{"compound": "Ta2NiSe", "space_group": "P4/nmm", "method": "r²SCAN+rVV10", "net magnetic moment μ [μB per atom]": 0.2}
{"compound": "LuCd3", "space_group": "#63", "method": "r2SCAN", "net magnetic moment μ [μB per atom]": 0.0}
{"compound": "CsCeAuSe3", "space_group": "#63", "method": "r²SCAN+rVV10", "net magnetic moment μ [μB per atom]": 0.0}
{"compound": "Ce2SbN", "space_group": "#166", "method": "r2SCAN", "net magnetic moment μ [μB per atom]": 0.0}